| Compound | Symmetry | Case | Method | Remark | Result |
|---|---|---|---|---|---|
| 4H-SiC | P6$_3$mc | Fe$_{\mathrm{C}}$ center, at the 2a Wyckoff position with 4 Si nearest neighbours, average distance 1.89 Å | HSE06 | less sure for a partly filled d or f shell; the host's gap may be too narrow; this method missed its lab check | trap level E$_t$ − E$_v$ (3+/2+) 0.34 eV; trap depth E$_c$ − E$_t$ (3+/2+) 2.79 eV; trap level E$_t$ − E$_v$ (2+/+) 1.14 eV; trap depth E$_c$ − E$_t$ (2+/+) 2.00 eV; trap level E$_t$ − E$_v$ (+/0) 1.89 eV; trap depth E$_c$ − E$_t$ (+/0) 1.25 eV |
| isolated phosphorus adatom on an unsupported 2H-WS$_2$ monolayer | - | - | rev-vdW-DF2 | the same atoms are lower as another defect; such values missed their lab check | trap level E$_t$ − E$_v$ (+/0) 0.13 eV; trap depth E$_c$ − E$_t$ (+/0) 1.74 eV; defect level ε(+1/0) with respect to the vacuum level -5.80 eV; trap level E$_t$ − E$_v$ (0/-) 1.53 eV; trap depth E$_c$ − E$_t$ (0/-) 0.34 eV; defect level ε(0/-1) with respect to the vacuum level -4.40 eV |
| sapphire (Al$_2$O$_3$) | - | S$_{\mathrm{O}}$ center, total magnetic moment 1 μB for q = +1 and 0 μB for q = 0 | HISS | one charge is never the lowest (negative U); this method missed its lab check | trap level E$_t$ − E$_v$ (+/0) 2.28 eV; trap depth E$_c$ − E$_t$ (+/0) 7.16 eV |
| an extra Ru atom in amorphous HfO2 | - | mean over cells' lowest sites | PBEsol on r²SCAN geometries | not checked against measurements; a learned potential made the glass; this method may prefer other sites | trap level E$_t$ − E$_v$ (4+/3+) 0.91 eV |
| interstitial O in amorphous In-Zn oxide (In:Zn = 1:1) | - | mean over sites | r²SCAN | a learned potential made the glass; not checked against measurements, and a related check on crystals missed | trap level E$_t$ − E$_v$ (0/2-) 0.46 eV |
| ZnInGaO$_4$ | R3m | Cd$_{\mathrm{In}}$ center | DD-RSH-CAM | may be too shallow; the host's gap may be too wide; this method missed its lab check | trap level E$_t$ − E$_v$ (+/0) 1.15 eV; trap depth E$_c$ − E$_t$ (+/0) 3.31 eV; trap level E$_t$ − E$_v$ (0/-) 1.85 eV; trap depth E$_c$ − E$_t$ (0/-) 2.62 eV |
| polar orthorhombic ZrO$_2$ | - | As$_{\mathrm{i}}$ center | r²SCAN with HSE06 band edges | a lower state may be missing; the host's gap may be too narrow | trap level E$_t$ − E$_v$ (3+/+) 3.08 eV; trap depth E$_c$ − E$_t$ (3+/+) 2.41 eV |
| rhombohedral YOF | R-3m | interstitial Ta | DD-RSH-CAM | a lower state may be missing; spin-orbit coupling matters here, and is left out; less sure for a partly filled d or f shell; the host's gap may be too wide; this method missed its lab check | trap level E$_t$ − E$_v$ (3+/2+) 5.04 eV; trap depth E$_c$ − E$_t$ (3+/2+) 3.48 eV; trap level E$_t$ − E$_v$ (2+/+) 5.39 eV; trap depth E$_c$ − E$_t$ (2+/+) 3.13 eV |